{"compound": "wurtzite AlN", "space_group": "P63mc", "system": "K on Al's site, charge +1, spin 3/2, about C3v symmetry, nucleus: Al with 4 N at 1.86 to 1.89 Å, 1.89 Å from the atom with the most spin, mean of 6 alike", "method": "hybrid DFT (HSE06)", "remark": "a state with opposed spins is lower; the ground state is unsure; the isotropic part lacks core polarization", "²⁷Al isotropic hyperfine coupling constant [MHz]": -9.39, "b(²⁷Al) = (A_∥ − A_iso)/2 [MHz]": 0.26}